Computed values

Task: estimate the r²SCAN result for Ir5 Nb3 Ta1 in #44.
Answer: density 16.54 g/cm³, mean distance to the nearest neighbour 2.691 Å, mean distance from Ta to its 12 nearest neighbours 2.862 Å and mean distance from Nb to its 12 nearest neighbours 2.871 Å

Task: estimate the TM result for Ru17 Zr1 in #12 (middle dopant–dopant configuration).
Answer: density of states within about 0.4 eV of the Fermi level 0.886 states/eV per atom

Q: What does MS0 give for the (11-20) Be2 Hf1 surface in #191 (slab thickness = 15.1 Å) (remark: doubtful: it includes the strain energy of another functional's geometry)?
A: The surface energy is 2.66 J/m².

Q: What does EAM (force field) give for Ag3Al in P-6m2?
A: The volume is 17.0 Å³ per atom.

Task: estimate the HSE result for a thin film exposing the (110) face of Ba2 Na1 O6 Ru1 (approximately 12 Å thick, with S on the outermost O sites).
Answer: ionization energy 5.09 eV

Task: estimate the r²SCAN result for Ge substituting for In (10-fold site) in NiIn5 in I4/mcm (1 in 20).
Answer: lattice constant a 6.989 Å, lattice constant c 10.77 Å, mean distance from the doped site to its 10 nearest neighbours 2.920 Å and change in volume per atom -1.060 %

Task: estimate the r2SCAN+SOC result for the (100) surface of MgTiIrPt in I-4m2 (10.3 Å film) (remark: doubtful: it includes the strain energy of another functional's geometry).
Answer: surface energy 2.13 J/m²

Q: What does MS-PBEl give for Ag3 Cu2 Sc1 in #44 (remark: doubtful: it includes the strain energy of another functional's geometry)?
A: The formation energy is -0.14 eV per atom.

Task: estimate the r²SCAN result for Ta5NbW in Cm.
Answer: volume 17.7 Å³ per atom

Q: What does PET-OMat-S+D3(BJ) (machine-learned potential) give for the (110) Be1 S2 Zn1 surface in #122 (slab thickness = 7.2 Å)?
A: The surface energy is 0.80 J/m².

Task: estimate the r²SCAN result for Au1 Bi6 Ni2 Pt1 in #6.
Answer: density of states within about 0.4 eV of the Fermi level 0.442 states/eV per atom and energy of mixing from NiAuBi3 and NiPtBi3 in the P21/m structure -1.877 meV/atom

Task: estimate the GGA-PBEsol result for an oxygen-on-phosphorus substitution (3-fold site) in Ni1 P1 V1 in #189 (1 of 9 replaced).
Answer: density of states within about 0.4 eV of the Fermi level 0.945 states/eV per atom

Q: What does r²SCAN give for Hf3Co6B3SiGe2 in Fmm2?
A: The density of states within about 0.4 eV of the Fermi level is 0.442 states/eV per atom and the energy of mixing from HfCo2BSi and HfCo2BGe in the I4mm structure is 3.109 meV/atom.

Task: estimate the BLYP result for Nb2VAu2 in I4/mmm.
Answer: density of states within about 0.2 eV of the Fermi level 0.844 states/eV per atom

Q: What does r²SCAN give for a cadmium-on-indium substitution (site 3 of 4) in In4 N8 Sc1 Y3 in #8 (1 of 8 replaced)?
A: The substitution energy is 1.59 eV.

Task: estimate the r²SCAN result for a neutral Si-on-Ge antisite in GeSiC in P-3m1 (24-atom cell).
Answer: mean outward shift of the defect site's first shell of neighbours -0.061 Å and largest shift of a host atom 0.088 Å